PET-OMat-S (machine-learned potential) run on ordered Sc₀.₈₇₅Al₀.₁₂₅N (P2/m) finished: energy of formation = -1.84 eV per atom
PET-OMat-S+D3(BJ) (machine-learned potential) run on PbHgTe₂ (P3m1) finished: energy of formation = -0.05 eV per atom
optB86b-vdW run on SnSe₂O₆ (Pa-3) (remark: doubtful: it includes the strain energy of another functional's geometry) finished: energy of formation = -1.19 eV per atom
PBEsol run on SiPdGe (P31m) (remark: doubtful: it includes the strain energy of another functional's geometry) finished: energy of formation = -0.17 eV per atom
PBE run on NiMo₂ (P-3m1) (remark: doubtful: it includes the strain energy of another functional's geometry) finished: energy of formation = 0.27 eV per atom
SCAN run on Ta₃SiC₄ (P-43m) (remark: doubtful: it includes the strain energy of another functional's geometry) finished: energy of formation = 0.07 eV per atom
PBE+D3(BJ) run on AuSb, sheet (remark: doubtful: it includes the strain energy of another functional's geometry) finished: energy of formation = 0.56 eV per atom
PBE run on YInAl6O12 (P1) finished: energy of formation = -2.79 eV per atom
AM05 run on ordered HgS₀.₅Se₀.₅ (P-4m2) finished: energy of formation = -0.35 eV per atom
PBE+U run on Eu3Ni3Sb4 (I-43d) finished: energy of formation = -0.53 eV per atom
MS2 run on Zr₄Al₂CN (P-3m1) (remark: doubtful: it includes the strain energy of another functional's geometry) finished: energy of formation = -0.96 eV per atom
PET-MAD-S 1.6 (machine-learned potential) run on Hg₂ZnSe₂Te (Immm) finished: energy of formation = -0.18 eV per atom
LAK run on TaSiC₂ (P-4m2) finished: energy of formation = 0.17 eV per atom
MACE-MPA-0 (machine-learned potential) run on BaPbZr₂O₆ (I4mm) finished: energy of formation = -2.98 eV per atom
LDA run on In₃Cu₅O₄ (Cm) (remark: doubtful: it includes the strain energy of another functional's geometry) finished: energy of formation = -0.53 eV per atom
PET-OMat-S (machine-learned potential) run on V₂Ni (Fm-3m) finished: energy of formation = 0.45 eV per atom
LDA run on TiW₄ (C2/m) finished: energy of formation = -0.09 eV per atom
r2SCAN+D3(BJ) run on Ge2Si5C5 (Cm) finished: energy of formation = 0.55 eV per atom
rVV10 run on GeO₂ (C222₁) (remark: doubtful: it includes the strain energy of another functional's geometry) finished: energy of formation = -1.56 eV per atom [experimental value: GeO2 (hexagonal, P3121): formation enthalpy -551 kJ/mol (298 K)]
r2SCAN+rVV10 run on BiVSe₄ (P-6m2) finished: energy of formation = -0.32 eV per atom
PBEsol run on Co₂NiPt (I4/mmm) finished: energy of formation = -0.05 eV per atom
revPBE run on CaPbHfTiO6 (P-421m) (remark: doubtful: it includes the strain energy of another functional's geometry) finished: energy of formation = -2.61 eV per atom
PET-OMAD-S (machine-learned potential) run on TaNbP2 (Imm2), Imm2 order with 33% unlike pairs finished: energy of formation = -1.07 eV per atom
PET-OMat-S (machine-learned potential) run on SmMn₂Si₂ (I4/mmm) finished: energy of formation = -0.62 eV per atom